## amorphous phase of MgSiO3, one N2 molecule, single-cell bottleneck, center-to-nearest-atom distance 1.95 Å in the pristine glass, closest approach 2.28 Å between N and O
r2SCAN+rVV10 results
remark: a learned potential made the glass; bonds of the glass change; a lower path may be missing
length of the jump through the saddle point: 0.8 Å
largest net host-atom displacement for the hop across the barrier: 1.3 Å
single-jump E_a from the less stable side (coarser settings): 0.89 eV
E_TS − E(deeper site) for that single hop at coarser settings: 1.62 eV